Simulation summary

Formula & System & Theory & Remark & Result \\
\hline
amorphous In-Ga-Zn oxide (In:Ga:Zn = 1:4:1) & O atom (neighbours Ga at 1.88 Å (which has 5 O), Zn at 1.95 Å (4 O), Zn at 2.00 Å (4 O), In at 2.42 Å (6 O)), defect-free, quenched sample 3, 1 eV broadening, energy scale calibrated to ZnO's measured peak & r2SCAN with half a core hole & such values missed their lab check; a learned potential made the glass & onset of the O K-edge absorption (where the cross-section reaches 0.25 Mb) 531.83 eV; centroid of the O K-edge absorption (over 528 to 548 eV) 539.15 eV; peak energy of the O K-edge absorption (1st of 4 peaks) 535.5 eV; peak energy of the O K-edge absorption (2nd of 4 peaks) 538.6 eV; peak energy of the O K-edge absorption (3rd of 4 peaks) 541.1 eV; peak energy of the O K-edge absorption (4th of 4 peaks) 543.4 eV \\
amorphous oxide of Ga and Zn in the atomic ratio 1:5 & O atom (neighbours Ga at 1.81 Å (which has 4 O), Zn at 1.91 Å (4 O), Zn at 2.01 Å (4 O)), pristine structure from quench run 2, 1 eV line broadening, absolute energy scale set by the measured peak of ZnO & r2SCAN with half a core hole & such values missed their lab check; a learned potential made the glass & onset of the O K-edge absorption (where the cross-section reaches 0.25 Mb) 532.06 eV; centroid of the O K-edge absorption (over 528 to 548 eV) 538.74 eV; peak energy of the O K-edge absorption (the only peak) 536.9 eV \\
amorphous InGaZnO4 (cooled at 270 K/ps) & O atom (of those within 4 Å) whose 1s level changes most at an O vacancy (charge +2) & LAK with a full core hole on r2SCAN geometries & such values missed their lab check; a learned potential made the glass; some sites aren't minima in HSE06; some sites include a lasting rearrangement of the glass & onset of the O K-edge absorption (where the cross-section reaches 0.25 Mb, with 1 eV broadening, calibrated to ZnO's measured peak, mean over the 6 sites where it's bonded to 1 In and 2 Ga) 532.16 eV; onset of the O K-edge absorption (where the cross-section reaches 0.25 Mb, with 1 eV broadening, calibrated to ZnO's measured peak, mean over the 5 sites where it's bonded to 1 In, 1 Ga and 2 Zn) 531.95 eV; centroid of the O K-edge absorption (over 528 to 548 eV, with 1 eV broadening, calibrated to ZnO's measured peak, mean over 34 sites) 538.44 eV; centroid of the O K-edge absorption (over 528 to 548 eV, with 1 eV broadening, calibrated to ZnO's measured peak, lowest of 34 sites) 537.99 eV; centroid of the O K-edge absorption (over 528 to 548 eV, with 1 eV broadening, calibrated to ZnO's measured peak, highest of 34 sites) 538.80 eV; scatter (1σ) of the centroid of the O K-edge absorption (over 34 sites) 0.21 eV \\